Computed values

ωB97M-V//ωB97X-D3(BJ) predicts that the NH2⁺ + Mo(NH2)3 + 2e⁻ fragmentation channel of gas-phase Mo(NH2)4 under electron impact (remark: not checked against measurements) has a thermochemical onset at 0 K of 14.11 eV.